| crystal | system | theory | remark | activation barrier (from the adsorbed state) [eV] | transition-state energy (relative to the separated reactants) [eV] | reverse barrier [eV] | overall barrier (largest rise from any state to a later one) [eV] |
|---|---|---|---|---|---|---|---|
| α-quartz SiO2(10-10) with 7.6 vicinal silanols per nm² | etch step (*O)3SiF + Cl2(g) → (*O)2SiClF + *OCl (Cl2 breaking the Si-O back bond), 1.31 nm² cell | RPBE//r2SCAN+rVV10 | r2SCAN+rVV10 missed its lab check on barriers; a lower path may exist; the reference surface relaxed to a lower form | 4.21 | 4.29 | 0.85 | 4.29 |